Calculated properties

Compound	Symmetry	Case	Method	Lowest antisite pair formation energy [eV]
MgSb2O6	P42/mnm	elements: metals	HSE	2.40